Simulation summary

Zn in place of one Rh atom 0.5 Å below the Si-terminated MnP-type RhSi(011) surface, axes b < a < c by rev-vdW-DF2 -> height of the zinc atom over the uppermost atoms of the pristine surface -0.28 Å, deviation of the zinc atom from the regular lattice position 0.29 Å, d_min(Zn–Si) 2.44 Å, d_min(Zn–Rh) 2.72 Å, q_Bader(Zn) 0.25 e, greatest distance moved by a host atom 0.21 Å
Zn in place of one Mo atom 4.4 Å below the Mo(110) surface by rev-vdW-DF2 -> height of the zinc atom over the uppermost atoms of the pristine surface -4.40 Å, deviation of the zinc atom from the regular lattice position 0.03 Å, d_min(Zn–Mo) 2.74 Å, q_Bader(Zn) -0.13 e, greatest distance moved by a host atom 0.06 Å
substitutional Zn at a top-layer Al site of the Al-terminated Al3Ti(110) surface by rev-vdW-DF2 -> height of the zinc atom over the uppermost atoms of the pristine surface -0.01 Å, deviation of the zinc atom from the regular lattice position 0.01 Å, d_min(Zn–Al) 2.63 Å, d_min(Zn–Ti) 2.86 Å, q_Bader(Zn) -0.62 e, greatest distance moved by a host atom 0.04 Å
Zn in place of one Pd atom 3.9 Å below the Pd(100) surface by rev-vdW-DF2 -> height of the zinc atom over the uppermost atoms of the pristine surface -3.89 Å, deviation of the zinc atom from the regular lattice position 0.00 Å, d_min(Zn–Pd) 2.73 Å, q_Bader(Zn) 0.54 e, greatest distance moved by a host atom 0.04 Å
Zn substituting for one Al atom at a depth of 2.1 Å in Al/Co-terminated CoAl(110) by rev-vdW-DF2 (remark: run without spin, though it may be magnetic) -> height of the zinc atom over the uppermost atoms of the pristine surface -2.14 Å, deviation of the zinc atom from the regular lattice position 0.02 Å, d_min(Zn–Co) 2.41 Å, d_min(Zn–Al) 2.81 Å, q_Bader(Zn) 0.09 e, greatest distance moved by a host atom 0.02 Å
Zn-doped Ir(100) (one substitutional Zn in the topmost layer) by rev-vdW-DF2 (remark: the real surface reconstructs, unlike this one) -> height of the zinc atom over the uppermost atoms of the pristine surface 0.21 Å, deviation of the zinc atom from the regular lattice position 0.21 Å, d_min(Zn–Ir) 2.77 Å, q_Bader(Zn) 0.45 e, greatest distance moved by a host atom 0.04 Å
Zn in place of one Al atom 1.1 Å below the Al-terminated Al3Ta(110) surface by rev-vdW-DF2 -> height of the zinc atom over the uppermost atoms of the pristine surface -0.98 Å, deviation of the zinc atom from the regular lattice position 0.07 Å, d_min(Zn–Al) 2.68 Å, d_min(Zn–Ta) 2.76 Å, q_Bader(Zn) -0.49 e, greatest distance moved by a host atom 0.03 Å
Zn substituting for one Ni atom 4.0 Å beneath the (111) surface of ferromagnetic Ni by rev-vdW-DF2 -> height of the zinc atom over the uppermost atoms of the pristine surface -3.99 Å, deviation of the zinc atom from the regular lattice position 0.02 Å, d_min(Zn–Ni) 2.48 Å, q_Bader(Zn) 0.28 e, change in the slab's magnetic moment -1.7 μB, greatest distance moved by a host atom 0.05 Å